DFT results

| formula | space group | method | result |
|---|---|---|---|
| Bi2CdO4 | I41/amd | HSE | calculated minimum direct energy gap 4.11 eV; calculated energy gap including spin-orbit interaction 4.00 eV; calculated SOC-corrected minimum direct gap 4.02 eV |
| MgCo4(P2O7)4 | P1 | HSE | calculated minimum direct energy gap 0.58 eV |